Simulation summary

1. CaMg<sub>3</sub>Ge<sub>8</sub>O<sub>20</sub> (space group Pm): DFT (PBEsol) volume 10.3 Å³/atom
2. Na<sub>6</sub>MgSn<sub>2</sub> (space group C2/m): DFT (PBEsol) volume 29.2 Å³/atom
3. BV<sub>2</sub> (space group P-3m1): r²SCAN-L volume 11.4 Å³/atom
4. Zn2SnSiAs4 (space group I-42m): DFT (PBEsol) volume 23.0 Å³/atom
5. PbGeSn4S4TeSe (space group Cm): r2SCAN meta-GGA volume 28.5 Å³/atom
6. Hg<sub>2</sub>GeSiP<sub>4</sub> (space group I-4): HSE06 hybrid DFT volume 21.7 Å³/atom
7. Ru<sub>2</sub>Si (space group Pnma): DFT (PBEsol) volume 12.9 Å³/atom
8. Ta3GaN (space group Cmcm): PET-OMat-S (machine-learned potential) volume 14.6 Å³/atom